transition-state theory on optB88-vdW//r²SCAN+rVV10 run on clean Cu(111), reaction Ru(tmm)(CO)3 → Ru(CO)3* + tmm* (Ru(tmm)(CO)3 = tricarbonyl(trimethylenemethane)ruthenium) at a full inhibitor layer of butyltrihydroxysilane (bound by Si(nBu)(OH)3 → SiC4H11O3* + ½ H2; 5.4 per nm²), less one molecule per cell,, 1.48 nm² cell, gas at 10 Pa (remark: not checked against measurements; a lower path may exist; a surface atom is drawn up, over an unknown barrier; from a constrained structure, not a true saddle; its electronic state is in doubt; the final products' energy is unknown; the inhibitors move aside, over an unknown barrier; the reference layer relaxed to a lower form; with estimated vibrations) finished: log10 of the net turnover frequency in s⁻¹ at 150 °C, neglecting competing reactions = -40.2, log10 of the net turnover frequency in s⁻¹ at 250 °C, neglecting competing reactions = -32.6, log10 of the net turnover frequency in s⁻¹ at 350 °C, neglecting competing reactions = -27.4
transition-state theory on r²SCAN+rVV10 run on pristine (100) surface of TiN, reaction [C2H6N]* + WCl5 → Cl* + [C2H6N]WCl4* at a full inhibitor layer of bis(dimethylamino)dimethylsilane (bound by SiMe2(NMe2)2 → SiC4H12N* + C2H6N*; 1.1 per nm²), 1.78 nm² cell, gas at 10 Pa (remark: not checked against measurements; from a constrained structure, not a true saddle; no saddle was found; with estimated vibrations) finished: log10 of the reaction probability per impingement at T = 400 °C = 0.0
transition-state theory on r²SCAN+rVV10 run on amorphous SiO2 with 4.1 OH per nm², reaction O-[C10H23Si]* + MoO2Cl2 → O-MoOCl2(O[C10H23Si])* at a full inhibitor layer of (dimethylamino)dimethyl(octyl)silane (bound by SiMe2(nOct)(NMe2) + H* → SiC10H23* + C2H7N; 2.8 per nm²), less one molecule per cell,, 1.45 nm² cell, gas at 10 Pa (remark: not checked against measurements; one patch of a glass that a learned potential made; the product can fall back, so it assumes a further step that takes 1 s; the reference layer relaxed to a lower form; the slab has a lower form; with estimated vibrations) finished: log10 of the net turnover frequency in s⁻¹ at 250 °C, neglecting competing reactions = -11.9, log10 of the net turnover frequency in s⁻¹ at 400 °C, neglecting competing reactions = -11.4, log10 of the net turnover frequency in s⁻¹ at 550 °C, neglecting competing reactions = -11.9
transition-state theory on r²SCAN+rVV10 run on clean W(110), reaction SiH(NMe2)3 → SiH(NMe2)2* + NMe2* (SiH(NMe2)3 = tris(dimethylamino)silane) at a full inhibitor layer of (dimethylamino)trimethylsilane (bound by SiMe3(NMe2) → SiC5H14N* + ½ H2; 2.0 per nm²), 1.48 nm² cell, gas at 10 Pa (remark: not checked against measurements; from a constrained structure, not a true saddle; other bonds change too; the inhibitors move aside, over an unknown barrier; the top may be a constrained point on the way into the layer; with estimated vibrations) finished: log₁₀ of the Arrhenius prefactor for the surface reaction starting from the adsorbed state, in s⁻¹, at 250 °C = 12.1, log10 k_fwd (k_fwd in s⁻¹, adsorbed reactant) at 250 °C = -1.7
HSE06-D3(BJ)//r²SCAN+rVV10 run on amorphous HfO2 with 6.7 OH/nm², reaction C3H3N2* + H* → imidazole at a full inhibitor layer of imidazole (bound by imidazole + OH* → C3H3N2* + H2O; 3.3 per nm²), 1.19 nm² cell (remark: r2SCAN+rVV10 missed its lab check on layers' densities and losses; one patch of a glass that a learned potential made) finished: activation energy (E_act) = 0.19 eV
r²SCAN+rVV10 run on a-WO3 with 4.1 OH/nm² (W native oxide model), reaction Mo(cht)(CO)3 → C10H7MoO3* + H* (by C-H scission; Mo(cht)(CO)3 = tricarbonyl(cycloheptatriene)molybdenum), 1.46 nm² cell (remark: not checked against measurements; one patch of a glass that a learned potential made) finished: E(adsorbed products) − E(separated reactants) = 0.32 eV
transition-state theory on HSE06-D3(BJ)//r²SCAN+rVV10 run on hydroxylated wurtzite ZnO(0001), with 5.6 bridging OH per nm², HfCl4 adsorbed on a full inhibitor layer of (dimethylamino)trimethylsilane (bound by SiMe3(NMe2) + H* → SiC3H9* + C2H7N; 2.8 per nm²), 1.44 nm² cell, gas at 10 Pa (remark: not checked against measurements; it binds more strongly between the inhibitors; rates may be too high at low temperature; the polar slab has an unscreened field; with estimated vibrations) finished: log10 θ_eq of the intact molecule at 250 °C, neglecting reactions = -9.3
transition-state theory on HSE06-D3(BJ)//r²SCAN+rVV10 run on a-MoO3 with 4.1 OH/nm² (Mo native oxide model), bis(cyclopentadienyl)ruthenium adsorbed, 1.46 nm² cell (remark: not checked against measurements; a structure isn't fully relaxed; an electron probably moves on adsorption; its electronic state is in doubt; one patch of a glass that a learned potential made; the adsorbed molecule is an ion) finished: Arrhenius desorption activation energy of the intact molecule at 250 °C = 1.24 eV, log10 of the first-order rate constant for molecular desorption in s⁻¹ at 150 °C = 1.0, log10 of the first-order rate constant for molecular desorption in s⁻¹ at 250 °C = 3.9, log10 of the first-order rate constant for molecular desorption in s⁻¹ at 350 °C = 5.8, log10 of the first-order rate constant for molecular desorption in s⁻¹ at 450 °C = 7.1
r²SCAN+rVV10 run on O-precovered Ru(0001) (θ = 0.25 ML, hcp hollows, 2×2 structure), reaction MoO2Cl2 → MoO2Cl* + Cl* at a full inhibitor layer of aniline (bound by aniline → C6H6N* + ½ H2; 4.0 per nm²), 1.76 nm² cell (remark: not checked against measurements; the inhibitors move aside, over an unknown barrier) finished: E(adsorbed products) − E(separated reactants) = 0.04 eV
transition-state theory on r²SCAN+rVV10 run on disordered RuO2 on Ru(0001) with an OH density of 3.8 nm⁻² (ruthenium native-oxide model), tricarbonyl(trimethylenemethane)ruthenium adsorbed on a full inhibitor layer of acetylacetone (enol) (bound by Hacac + OH* → C5H7O2* + H2O; 2.5 per nm²), less one molecule per cell,, 1.57 nm² cell, gas at 10 Pa (remark: not checked against measurements; one patch of a glass that a learned potential made; with estimated vibrations) finished: log10 θ_eq of the intact molecule at 250 °C, neglecting reactions = -5.9
transition-state theory on optB88-vdW//r²SCAN+rVV10 run on β-Si3N4(0001) with 6.0 OH and 6.0 NH per nm², carrying the product of Ru(chd)(CO)3 → Ru(chd)(CO)2* + CO, reaction Ru(chd)(CO)2* + H2 → Ru(chd)(CO)2(H2) (which leaves the surface), 1.50 nm² cell, gas at 10 Pa (remark: not checked against measurements; the reference surface relaxed to a lower form; the slab has a lower form) finished: log10 of the net turnover frequency in s⁻¹ at 150 °C, neglecting competing reactions = -0.4, log10 of the net turnover frequency in s⁻¹ at 250 °C, neglecting competing reactions = 0.5, log10 of the net turnover frequency in s⁻¹ at 350 °C, neglecting competing reactions = 1.1, log10 of the net turnover frequency in s⁻¹ at 450 °C, neglecting competing reactions = 1.6
transition-state theory on r²SCAN+rVV10 run on bare Rh(111), MoF6 adsorbed, 0.99 nm² cell, gas at 10 Pa (remark: r2SCAN+rVV10's magnetism here may be an artefact) finished: log10 θ_eq of the intact molecule at 250 °C, neglecting reactions = 0.0